First-principles data

1. tetragonal silver magnesium indium telluride (AgMg2InTe4) [I-42m], (110) surface: r2SCAN+rVV10 semilocal electron affinity 4.06 eV, semilocal ionisation energy 5.71 eV
2. melilite-type Ca2ZnGe2O7(001): DFT (r2SCAN) (remark: about 3.4 eV more on a face of like energy; a learned potential puts a cut that couldn't be used 0.15 J/m² lower; the crystal distorts in a learned potential) semilocal electron affinity 0.29 eV, semilocal ionisation energy 3.98 eV
3. hexagonal barium strontium niobium oxide (Ba3SrNb2O9) [P63/m], (10-14) surface: DFT (r2SCAN) semilocal electron affinity 1.37 eV, semilocal ionisation energy 5.63 eV
4. hexagonal Ga4Se3S(0001) [P63mc]: r2SCAN+rVV10 (remark: from the mean of two unlike faces) semilocal electron affinity 3.96 eV, semilocal ionisation energy 5.31 eV
5. wurtzite-stannite Li2CdGeS4(010): r2SCAN+rVV10 semilocal electron affinity 3.44 eV, semilocal ionisation energy 6.27 eV
6. monoclinic calcium bismuth oxide (CaBiO3) [P21/c], (010) surface: r2SCAN+rVV10 (remark: about 0.8 eV less on a face of like energy; the crystal distorts in a learned potential) semilocal electron affinity 3.94 eV, semilocal ionisation energy 4.96 eV
7. trigonal strontium calcium oxide (SrCa2O3) [P-3m1], (10-12) surface: DFT (r2SCAN) semilocal electron affinity 0.20 eV, semilocal ionisation energy 4.16 eV
8. MgHgS2 [P-4m2], (001) surface: r2SCAN+rVV10 semilocal electron affinity 4.70 eV, semilocal ionisation energy 6.21 eV
9. trigonal Tl4P2O7(0001) [P-3m1]: r2SCAN+rVV10 semilocal electron affinity 2.59 eV, semilocal ionisation energy 5.67 eV
10. trigonal bismuth tin sulfide (Bi2Sn2S5) [P-3m1], (0001) surface: r2SCAN+rVV10 semilocal electron affinity 5.19 eV, semilocal ionisation energy 5.70 eV
11. hexagonal strontium gallium nitride (Sr3GaN3) [P63/m], (0001) surface: DFT (r2SCAN) semilocal electron affinity 2.74 eV, semilocal ionisation energy 3.63 eV
12. tetragonal Al2GeTe(110) [I-42d]: r2SCAN+rVV10 semilocal electron affinity 3.79 eV, semilocal ionisation energy 5.05 eV